Task: estimate the r²SCAN result for Ge at the Σ3 (112)[11̄0] symmetric tilt grain boundary of bcc Mo (on the Mo site under the strongest compression, 1 solute/0.73 nm²) (remark: this method missed its lab check).
Answer: segregation energy from a substitutional site in bulk Mo (negative if bound) 0.04 eV